Calculated properties

With LDA, we obtain for a (11-20)-oriented TiSiC2 surface in P3m1 (9.7 Å thick) (remark: doubtful: it includes the strain energy of another functional's geometry) a specific surface energy of 2.18 J m-2.
With r²SCAN, we obtain for a (110)-oriented Fr2TlAlF6 surface in Fm-3m (9.6 Å thick) a specific surface energy of 0.33 J m-2.
Calculations on a (11-20)-oriented Ti4GaAlN2 surface in P-6m2 (5.9 Å thick) with GGA-PBEsol yield a specific surface energy of 2.42 J m-2.
Calculations on a (10-10)-oriented Zr2VCo3 surface in P63/mmc (13.0 Å thick) with HSE (remark: doubtful: it includes the strain energy of another functional's geometry) yield a specific surface energy of 2.43 J m-2.
Calculations on a (101)-oriented Hf2MoSi2 surface in P4/mbm (11.4 Å thick) with TM (remark: doubtful: it includes the strain energy of another functional's geometry) yield a specific surface energy of 2.94 J m-2.
With optB88-vdW, we obtain for the (100) surface of ZrS2 in P21/m (14.4 Å film) (remark: doubtful: it includes the strain energy of another functional's geometry) a specific surface energy of 0.45 J m-2.
Calculations on a (101)-oriented Sc3PtNi2 surface in P4/mmm (12.0 Å thick) with HSE (remark: doubtful: it includes the strain energy of another functional's geometry) yield a specific surface energy of 1.74 J m-2.
Calculations on a (100)-oriented ZrPd2Cu surface in I4/mmm (5.9 Å thick) with PET-MAD-S 1.6 (machine-learned potential) yield a specific surface energy of 2.04 J m-2.
With GGA-PBEsol, we obtain for a (11-20)-oriented Cu2FeAlO4 surface in P-3m1 (5.6 Å thick) (remark: doubtful) a specific surface energy of 1.20 J m-2.
With PET-OMat-S (machine-learned potential), we obtain for the (11-20) surface of HfZrAsP in R3m (7.3 Å film) a specific surface energy of 1.56 J m-2.
With HISS+SOC, we obtain for a (010)-oriented Hf2RuPdBi2 surface in I-42d (9.0 Å thick) (remark: doubtful: it includes the strain energy of another functional's geometry) a specific surface energy of 1.45 J m-2.
Calculations on the (010) surface of Mg2LaPt in Cmcm (15.5 Å film) with GGA-PBEsol yield a specific surface energy of 0.94 J m-2.